First-principles data

perovskite BaZrO3 with 2 substitutional Nd_Ba and 1 V_Ba in 8 formula units, lowest arrangement found, stress-free, space group Pmm2, pseudocubic axes a ≤ b ≤ c by r²SCAN+rVV10 (remark: not checked against measurements; includes local shifts around the defects) => average polar displacement of Zr along a 0.066 Å, mean polar off-centring of zirconium along the b axis 0.000 Å, average Zr polar off-centering along c 0.000 Å